Calculations on α-quartz GeO2 [P3221, trigonal] (ε_biax = +1.5% in the (11-20) plane) with DFT-PBE yield an E_strained − E_unstrained of 1.445 meV/atom and an average in-plane normal stress (+ tensile, − compressive) of 1.252 GPa.
With SevenNet-l3i5 (machine-learned potential), we obtain for CeNi2SiGe [I4mm] (+1.12% shear strain between [001] and [110]) an E_strained − E_unstrained of 0.311 meV/atom and a shearing stress of 0.544 GPa.
With DFT-PBEsol, we obtain for 10H-ZnS [P63mc, hexagonal] (uniaxial strain ∥ [11-20]: +3%, transverse dimensions constant) an E_strained − E_unstrained of 5.916 meV/atom and an applied uniaxial stress (σ > 0 for tension) of 3.642 GPa.
With DFT-PBEsol, we obtain for Ga3AlN2As2 [Cmm2] (+2% biaxial strain in the (001) plane) an E_strained − E_unstrained of 5.179 meV/atom and an average in-plane normal stress (+ tensile, − compressive) of 2.696 GPa.